Calculated properties

At the HISS level, Cl occupying the oxygen site in a-InGaZnO₄ cooled from the melt at 3 K/ps (Ga–O bond distances of 1.89, 1.89 and 1.92 Å at this oxygen site before the defect is introduced) (remark: a learned potential made the glass; not checked against measurements; one site in one model; includes a lasting rearrangement of the glass) shows a charge-state transition level (+/−) under the CBM of -0.48 eV. According to HSE06, hydrogen interstitial (H_i) in amorphous In₂O₃ (model 5 (180 atoms/cell)) (remark: a learned potential made the glass; not checked against measurements; the RPA puts such levels lower in energy) has an E_CBM − ε(+1/-1) for the lowest-energy site at each q (hydride only at q = -1) of -1.39 eV and a thermodynamic (+1/-1) level measured downwards from the conduction band minimum, with the site optimized separately for each charge state of -1.00 eV. At the HISS level, the N dopant at the O site of amorphous In-Zn-O with cation ratio In:Zn = 5:1 (In–O bond distances of 2.04, 2.07 and 2.11 Å at this oxygen site before the defect is introduced) (remark: a learned potential made the glass; not checked against measurements, and a related check on crystals missed; one site in one model) shows a charge-state transition level (+/−) under the CBM of 0.25 eV and a charge-state transition level (+/−) referenced to the VBM of 2.50 eV. According to r²SCAN+rVV10 + spin-orbit coupling, C on B's site beside a vacancy of N in free-standing monolayer h-BN (remark: the conduction band edge is a weakly bound state; such values missed their lab check) has a charge-state transition level (2+/+) under the CBM of 6.36 eV, a charge-state transition level (+/0) under the CBM of 3.98 eV and a charge-state transition level (0/−) under the CBM of 0.60 eV.